First-principles data

Q: What does r²SCAN with HSE06's shift give for a-Ta16.5La14.5Hf2O67 (remark: a learned potential made the glass)?
A: The computed optical band gap E_g from the Tauc plot is 5.02 eV and the n (λ = 633 nm) is 2.063.

Task: estimate the r²SCAN+rVV10 result for amorphous La60Ti25Zr10Si5 oxide (remark: a learned potential made the glass).
Answer: mass density (ρ) 5.587 g/cm³, Young's modulus of elasticity 87.8 GPa, mean number of nearest neighbours around a cation 6.40, avg. bond length 2.316 angstrom and formation energy E_f -3.63 eV/atom

Task: estimate the r2SCAN result for CoBC metallic glass (atomic ratio Co:B:C = 74:17:9) (remark: a learned potential made the glass).
Answer: mass density (ρ) 8.207 g/cm³, ⟨CN⟩ 11.8, avg. bond length 2.370 angstrom and formation energy E_f 0.125 eV/atom

Task: estimate the r2SCAN result for a-Si27B7.6O65.4 (remark: a learned potential made the glass).
Answer: static relative permittivity ε_r 3.58

Q: What does r²SCAN with HSE06's shift give for a-SiCN:H (20 at.% Si, 15 at.% C, 15 at.% N and 50 at.% H, mass density 1.831 g cm⁻³) (remark: a learned potential made the glass; this method failed a lab check: refractive index)?
A: The n (λ = 633 nm) is 1.853.

Q: What does r2SCAN give for a-Si18.9Al10.9Y7.9O54.8N7.5 (remark: a learned potential made the glass)?
A: The static relative permittivity ε_r is 8.25.

Q: What does r²SCAN+rVV10 give for amorphous Ge33Te41S26 (remark: a learned potential made the glass)?
A: The mass density (ρ) is 4.547 g/cm³, the Young's modulus of elasticity is 22.4 GPa, the ⟨CN⟩ is 2.66, the avg. bond length is 2.495 angstrom and the formation energy E_f is -0.0691 eV/atom.

Q: What does r²SCAN with HSE06's shift give for a-SiN:H (38 at.% Si, 27 at.% N and 35 at.% H, mass density 2.561 g cm⁻³) (remark: a learned potential made the glass; this method failed a lab check: refractive index)?
A: The n (λ = 633 nm) is 2.532.